Within r2SCAN, B and Ga on each other's sites in Pt9Ga3B4 in P-62c (charge: 0) is found to have an energy to exchange two nearby atoms of 1.55 eV.
Hydrogen at an interstitial site in tetragonal MgHgCd2S4 in I-42m (in the growth that favours it most) was studied in r2SCAN+rVV10 with HSE06 band edges (remark: further charges may be stable), where its formation energy with Fermi level in mid gap equals 0.94 eV.
Within r2SCAN with HSE06 band edges, a zirconium vacancy in tetragonal BaZrO3 (barium zirconium oxide) in I4/mcm (in the growth that favours it most) is found to have a formation energy with Fermi level at valence band top (charge +1) of 4.77 eV, a formation energy with Fermi level at valence band top (charge 0) of 6.09 eV, a formation energy with Fermi level at valence band top (charge -1) of 7.82 eV, a formation energy with Fermi level at valence band top (charge -2) of 9.54 eV and a formation energy with Fermi level at valence band top (charge -4) of 11.74 eV.
Within r2SCAN+rVV10, monoclinic GeSi2As3 in C2/m is found to have an energy above hull of 7 meV/atom, a cohesive energy of 3.90 eV/atom and a density of 4.22 g/cm³.